{"formula": "clean Cu₂O(111) surface", "case": "surface O atom (bonded to 3 Cu, and to Si of the adsorbate; 0.1 Å above the adsorbate-free surface's top heavy atom) beside reacted Si(nPr)Cl3 (split into C3H7Cl2Si (on Cu and O) and Cl (on Cu)), coverage 0.81 per nm²", "xc": "PBEsol ΔSCF on r²SCAN+rVV10 geometries", "remark": "its lab check passed, but had no case like this; another termination may be more stable; the surface is metastable, as it has a lower form; includes a rearrangement of the slab; other products may be lower", "O 1s core ionization energy (relative to the vacuum level of the surface with no adsorbate, calibrated using one experimental peak) [eV]": 537.25, "ΔEB(O 1s) relative to the substrate line [eV]": 1.24}
{"formula": "ordered In₀.₂₅Al₀.₇₅P", "sg": "P-43m, no. 215", "case": "substitutional cerium on the aluminum site (CeAl), an ordered alloy", "xc": "HSE06 hybrid DFT", "Ce–P nearest-neighbour bond length for charge 0 [Å]": 2.75, "Ce displacement from the ideal lattice site, charge state 0 [Å]": 0.06}
{"formula": "the gas-phase dissociative electron attachment e⁻ + V(NtBu)Br3 → VBr3⁻ + NtBu", "xc": "PBE0-D3(BJ)//ωB97X-D3(BJ)", "remark": "not checked against measurements; the double hybrid and the other functionals disagree", "Eth (thermochemical, 0 K) [eV]": 0.58}
{"formula": "diffusion of P along the Cu(111)–TaN(0001) coincidence boundary, with N-terminated WC-type TaN", "case": "matched at 4:3 surface cells, rotated by 30°, TaN strained by -0.6% and -0.6%", "xc": "r2SCAN meta-GGA", "remark": "this method missed its lab check; an idealized interface", "Ea along [-101], with any defect formation energy included [eV]": 1.54, "Ea along [1-21], with any defect formation energy included [eV]": 1.54, "activation energy in the easiest direction minus the bulk value [eV]": 0.04, "Qgb − Qv + E_seg (minimum over directions, E_seg < 0 for segregation) [eV]": -0.41}
{"formula": "monoclinic hafnium dioxide", "sg": "P2₁/c, no. 14", "case": "substitutional yttrium on the hafnium site neighboring substitutional tin on the hafnium site (YHf–SnHf), charge +1, spin 1, about C1 symmetry, nucleus: O with 3 Hf at 2.15 to 2.20 Å and 1 O at 2.25 Å, 4.55 Å from the atom with the most spin", "xc": "HSE06 hybrid DFT", "p-orbital spin population in the atom's PAW sphere [electrons]": 0.514}
{"formula": "third intermediate in the aqueous cleavage of the Si-N bond of SiF3-N(SiH3)2 (a cluster model of silicon nitride) by F⁻", "case": "1 further explicit water, etchant at 1 mol/L, associative path; at this point: adduct", "xc": "ωB97M-V/SMD//B3LYP-D4", "Wiberg bond index of the Si–N bond to the leaving group": 0.34, "IAO-derived charge of the silicon center [e]": 1.96, "IAO charge on the leaving N [e]": -1.10, "Wiberg index of the Si–O bond just formed": 0.61}
{"formula": "aqueous [Co(NO3)3(H2O)3]⁻", "case": "octahedral, quartet, ligand bound by 3 O; ligand, in any protonation state: nitrate", "xc": "B3LYP-D4/C-PCM with 12 explicit outer waters", "dav(Co–O_ligand) [Å]": 2.166, "d_avg(Co–OH₂) [Å]": 2.085, "nHB donated to outer-shell waters": 3, "number of H-bonds accepted by the solute from the outer waters": 9}
{"formula": "amorphous In-Ga-Zn oxide (In:Ga:Zn = 1:3:6)", "case": "Zn atom (bonded to 4 O at 1.94 to 2.11 Å), defect-free, quenched sample 8", "xc": "HSE06 on r²SCAN geometries", "remark": "such values missed their lab check; a learned potential made the glass", "zinc-67 quadrupolar coupling C_Q [MHz]": -25.1}
{"formula": "ordered Hf₀.₅Zr₀.₅O₂", "sg": "Pc, no. 7", "case": "hydrogen in an interstitial position neighboring an oxygen vacancy defect (Hᵢ–Vac_O), on the O site with 1 Hf + 2 Zr neighbours at a mean 2.11 Å, net spin 0 μB at charge -1 and 1 μB at charge -2, in a metastable form at charge -1", "xc": "r2SCAN meta-GGA", "remark": "the host also self-traps holes; such values missed their lab check", "emission linewidth at 0 K for hole capture by the -2 charge state [eV]": 0.47}
{"formula": "nickel monosilicide", "sg": "Pnma, no. 62", "case": "substitutional osmium on the silicon site (OsSi)", "xc": "RPBE on r²SCAN geometries", "remark": "not checked against measurements", "solution energy of Os relative to bulk Os and bulk Si [eV]": 2.96}
{"formula": "amorphous InGaZnO_x (In/Ga/Zn molar ratio 3/2/1)", "case": "Zn atom (bonded to 4 O; 1.88 Å from the defect) at an O vacancy with one H 6.8 Å away (charge +1; as H on metal; the missing O was bonded to 2 In, 1 Ga and 1 Zn; the metals nearest to the vacant site are Zn at 1.9 Å, In at 1.9 Å, Ga at 2.3 Å, In at 2.5 Å and In at 3.4 Å)", "xc": "r2SCAN meta-GGA", "remark": "such values missed their lab check; a learned potential made the glass; includes a lasting rearrangement of the glass", "zinc-67 quadrupolar coupling C_Q [MHz]": 29.7, "asymmetry ηQ of the quadrupole coupling tensor": 0.61}
{"formula": "gaseous Sn(Me-amd)2", "case": "name: bis(N,N'-dimethylacetamidinato)tin", "xc": "binary-encounter-Bethe (BEB) theory on G0W0 levels//ωB97X-D3(BJ)", "remark": "not checked against measurements", "total electron-impact ionization cross section at 8 eV [Å²]": 0.365, "total electron-impact ionization cross section at 10 eV [Å²]": 1.86, "total electron-impact ionization cross section at 12 eV [Å²]": 3.82, "total electron-impact ionization cross section at 15 eV [Å²]": 7.59, "total electron-impact ionization cross section at 20 eV [Å²]": 15.7, "total electron-impact ionization cross section at 30 eV [Å²]": 27.1}